DFT results

With the study of a defect in DD-RSH-CAM (with r2SCAN's lattice and size correction), we obtain for H_i in rhombohedral indium gallium zinc oxide (ZnInGaO4) (R3m, #160) a formation energy of interstitial H⁺ with the Fermi level at the valence band maximum (DD-RSH-CAM, H2 gas reference) of -2.87 eV.
With the study of a defect in DD-RSH-CAM (with r2SCAN+rVV10's lattice and size correction), we obtain for H_i in orthorhombic InSbS3 (Pnma, #62) a formation energy of interstitial H⁺ with the Fermi level at the valence band maximum (DD-RSH-CAM, H2 gas reference) of -0.51 eV.
With the study of a defect in DD-RSH-CAM (with r2SCAN+rVV10's lattice and size correction), we obtain for interstitial H in Bi2Se3 (C2/m) a formation energy of interstitial H⁺ with the Fermi level at the valence band maximum (DD-RSH-CAM, H2 gas reference) of 0.04 eV.
Calculations on H_i in rhombohedral Au3K2CsSb2 (R-3m, #166) with the study of a defect in DD-RSH-CAM (with r2SCAN+rVV10's lattice and size correction) yield a formation energy of interstitial H⁺ with the Fermi level at the valence band maximum (DD-RSH-CAM, H2 gas reference) of 0.85 eV.